rearranged form of amorphous SiO2 with F, one impact of a neutral 25 eV Xe atom, incident along the normal, on a line that passes 0.56 Å from F 1.4 Å below the top and 0.92 Å from Si 2.3 Å below the top, slab at 0 K, depths below the host's highest atom, negative above it / r2SCAN molecular dynamics (remark: the slab is thin for this impact; one trajectory, not a mean; a learned potential made the glass) / depth of the projectile (at 85 fs) 1.59 Å / depth of the projectile (at 191.8 fs) 2.70 Å / depth of the projectile (at 317.8 fs) 1.62 Å / depth of the projectile (at 473.8 fs) -0.70 Å / depth of the projectile (at 590.8 fs) -2.57 Å
bare TiN(100), one impact of a neutral 25 eV Ar atom, incident along the normal, aimed at a point 0.1 Å from the highest Ti atom, on a line that passes 0.10 Å from Ti 0.2 Å below the top and 0.10 Å from N 2.2 Å below the top, slab at 0 K, depths below the host's highest atom, negative above it / r2SCAN molecular dynamics (remark: one trajectory, not a mean) / depth of the projectile (at 46.1 fs) -1.43 Å / depth of the projectile (at 63.2 fs) -2.04 Å / depth of the projectile (at 81.1 fs) -2.72 Å / depth of the projectile (at 97.6 fs) -3.37 Å / depth of the projectile (at 114.8 fs) -4.04 Å / depth of the projectile (at 131.7 fs) -4.69 Å
Si(100)-(2×1), with one H on each dimer atom, one impact of a neutral 25 eV H atom, incident along the normal, on a line that passes 1.92 Å from Si 1.2 Å below the top and 0.14 Å from Si 2.5 Å below the top, slab at 0 K, depths below the host's highest atom, negative above it / r2SCAN molecular dynamics (remark: the pseudopotentials make the closest collision's repulsion too low; one trajectory, not a mean) / depth of the projectile (at 0.1 fs) -2.36 Å / depth of the projectile (at 1 fs) -1.73 Å / depth of the projectile (at 1.9 fs) -1.10 Å / depth of the projectile (at 2.9 fs) -0.47 Å / depth of the projectile (at 3.8 fs) 0.16 Å / depth of the projectile (at 4.7 fs) 0.79 Å